Simulation summary

According to r2SCAN, ScGe₂ (space group Cmcm) ((001)-plane biaxial strain: +1%) has a density of states N(E) averaged over approximately EF ± 0.2 eV of 0.397 states/eV per atom, a strain energy of 1.740 meV per atom and an average in-plane normal stress (+ tensile, − compressive) of 1.495 GPa.